Simulation summary

With PBE+U, we obtain for rhombohedral PdMn₃Rb₂O₆ (space group R3m) a formation energy of -1.52 eV/atom. With PBE+U, we obtain for hexagonal Co₂K₂CsF₉ (space group P6₃/mmc) a formation energy of -2.61 eV/atom. With DFT-PBEsol, we obtain for L12 Cu₃Pd (space group Pm3̄m) (relaxed from Pm-3m) (remark: doubtful: it includes the strain energy of another functional's geometry) a formation energy of -0.08 eV/atom. With DFT-PBE, we obtain for rhombohedral AlInSe₃ (space group R3̄c) a formation energy of -0.51 eV/atom. With PET-MAD-S 1.6 (machine-learned potential), we obtain for hexagonal SiSn (space group P6₃mc) (initial symmetry P63mc, configuration 2) a formation energy of 0.17 eV/atom. With SCAN, we obtain for orthorhombic Sn₂Pd₃Ag₃ (space group Pmm2) (remark: doubtful: it includes the strain energy of another functional's geometry) a formation energy of -0.21 eV/atom. With DFT-r2SCAN, we obtain for rhombohedral KAsSiO (space group R3m) a formation energy of -0.68 eV/atom. With PET-MAD-S 1.6 (machine-learned potential), we obtain for ZrTe5 (space group Cmcm) (remark: doubtful: it includes the strain energy of another functional's geometry) a formation energy of -0.58 eV/atom. With DFT-PBE, we obtain for MoCr2Ge6 (space group C222) a formation energy of 0.04 eV/atom. Calculations on tetragonal MoWO₆ (space group P4/mmm) with DFT (LDA) yield a formation energy of -2.37 eV/atom. With DFT (LDA), we obtain for rhombohedral CuAlO₂ (copper aluminum oxide) (space group R3m) a formation energy of -1.93 eV/atom. With rev-vdW-DF2, we obtain for tetragonal TaAlPb₂O₆ (space group P4/mmm) a formation energy of -2.43 eV/atom. With DFT-PBEsol, we obtain for rock-salt hafnium nitride (space group Fm3̄m) a formation energy of -1.95 eV/atom. When it is measured, the formation enthalpy is -88.2 kcal/mol (B1, 298 K). Calculations on Ta7Fe3B8 (space group P6/mmm) with DFT-PBE yield a formation energy of -0.71 eV/atom. Calculations on trigonal Ge₃Si (space group P3̄m1) with PET-MAD-S 1.6 (machine-learned potential) yield a formation energy of 0.01 eV/atom. With SevenNet-0 (machine-learned potential), we obtain for tetragonal Al₄AuMn (space group I422) (remark: doubtful: it relaxed to a cell whose proportions differ from the given one's by over 8%) a formation energy of -0.27 eV/atom. With DFT-r2SCAN, we obtain for rhombohedral AlGaO₃ (space group R3c) a formation energy of -2.68 eV/atom. With DFT-r2SCAN, we obtain for rhombohedral MoTiCN (space group R3m) a formation energy of -0.88 eV/atom. Calculations on orthorhombic Nb₃HfO₈ (space group Pmmm) with DFT-PBEsol yield a formation energy of -2.78 eV/atom. With PBE+D3(BJ), we obtain for trigonal W₃NbS₇Se (space group P3m1) a formation energy of -0.96 eV/atom. With DFT (LDA), we obtain for D03 W₃Ta a formation energy of -0.10 eV/atom. With DFT (LDA), we obtain for tetragonal NbMoSr₂O₆ (space group P4/mmm) a formation energy of -3.05 eV/atom. With PBE+U, we obtain for monoclinic V₃NiNa₂O₁₀ (space group Pm) a formation energy of -2.06 eV/atom. With SCAN, we obtain for cubic ZrPbSr₂O₆ (space group Fm3̄m) a formation energy of -2.75 eV/atom. Calculations on trigonal Mo₃WN₄ (space group P3m1) (P3m1 atomic arrangement with 6% mixed pairs) with DFT-PBE (remark: doubtful: it includes the strain energy of another functional's geometry) yield a formation energy of -0.39 eV/atom. Calculations on LiTaO3 (space group Cmcm) with SevenNet-0 (machine-learned potential) yield a formation energy of -2.60 eV/atom. Experiment gives LiTaO3 (hexagonal, R3c) a formation enthalpy of -1419.2 kJ/mol (298 K). Calculations on Tl2Ba2CuO6 (space group I4/mmm) with DFT-r2SCAN (remark: doubtful: it includes the strain energy of another functional's geometry) yield a formation energy of -1.62 eV/atom. Calculations on Ca4Sc2Mn2O11 (space group P4/mmm) with DFT-PBE (remark: not the ground state) yield a formation energy of -2.60 eV/atom. With rSCAN, we obtain for GeV2C2Sn (space group P3m1) (remark: doubtful: it includes the strain energy of another functional's geometry) a formation energy of 0.29 eV/atom. Calculations on orthorhombic NaOH (sodium hydroxide) (space group Pbcm) with PBE+D3 yield a formation energy of -1.47 eV/atom. When NaOH (crystalline II) is measured, the formation enthalpy is -101.99 kcal/mol (298 K). Calculations on tetragonal Ta₂NaLaO₇ (space group I4̄m2) with DFT-PBE yield a formation energy of -2.92 eV/atom. Calculations on orthorhombic In₂S₃ (indium sulfide) (space group Imm2) with PET-MAD-S 1.6 (machine-learned potential) yield a formation energy of -0.74 eV/atom. In experiments on In2S3 (I41/amd), the formation enthalpy is -356 kJ/mol.